Within GGA-PBEsol, Gd2Au2Sn [P4/mbm, #127] is found to have a length of lattice vector a of 7.865 Å, a c of 3.764 Å, a ρ_calc of 11.80 g cm⁻³, a nearest-neighbor distance averaged over all atoms of 2.915 Å and a minimum atomic pair distance r_min of 2.809 Å.